Within HSE06, ZnLi2SiSe4 (I-4, #82) is found to have a density of 3.846 g/cm³, a mean distance to the nearest neighbour of 2.373 Å, a lattice constant a of 5.858 Å, a lattice constant c of 10.65 Å and a mean distance from the Zn site to its 4 nearest neighbours of 2.468 Å.
Within TM, AlZnLa (Imm2, #44) (-2% biaxial strain in the (001) plane) is found to have a density of states within about 0.2 eV of the Fermi level of 0.609 states/eV per atom.
SnKHI2 (P21/m, #11) (on the lattice of KSnFI2) was studied in DD-RSH-CAM, where its calculated band gap equals 3.57 eV.
Within HSE06, GaNiTi (P-62m, #189) is found to have a density of states within about 0.2 eV of the Fermi level of 0.341 states/eV per atom.
Mo2YLa5O12 (P1, #1) was studied in PBEsol (remark: not the ground state; doubtful: two programs disagree under PBEsol), where its largest spin moment on one atom equals 1.844 μB.
GaIn3Mg2O8 (R-3m, #166) was studied in PBEsol, where its bulk modulus equals 146 GPa.
Within optB88-vdW, Pd3TeSe5 (R3, #146) is found to have a density of states within about 0.2 eV of the Fermi level of 0.436 states/eV per atom.
Within HSE06, CuLuOTe (P4/nmm, #129) is found to have an electron effective mass of 1.24 m_e.
Zn2SSe (R3m, #160) (+1% biaxial strain in the (0001) plane) was studied in PBEsol, where its energy relative to the unstrained cell equals 1.288 meV/atom and its mean in-plane stress, positive in tension equals 1.402 GPa.
Within PBEsol, TiAgNiAl (F-43m) (on the lattice of TiRhNiAl) is found to have a density of states within about 0.2 eV of the Fermi level of 0.515 states/eV per atom, a mean Fermi velocity of 3.362 10⁵ m/s, a largest spin moment on one atom of 0.000 μB, a Drude plasma energy (mean over directions) of 3.483 eV and a resistivity times mean free path, ρλ (mean over directions) of 14.83 10⁻¹⁶ Ω m².
Ni5Pd (P-6m2, #187) was studied in r2SCAN, where its magnetic moment equals 0.65 μB/atom.
MnTiBa2Se6 (P-3m1, #164) (+2.25% biaxial strain in the (0001) plane, other dimensions held) was studied in SCAN (remark: not the ground state), where its density of states within about 0.2 eV of the Fermi level equals 0.171 states/eV per atom, its spin polarisation near the Fermi level equals 32.16 % and its largest spin moment on one atom equals 3.273 μB.